First-principles data

Ir on C's site in 3C-SiC (F-43m) (charge +1) was studied in DFT (r2SCAN), where its shortest Ir–Si distance around Ir (×4) equals 2.19 Å and its Ir–Si stretching force constant for the 4 nearest Si neighbors equals 19.7 eV/Å².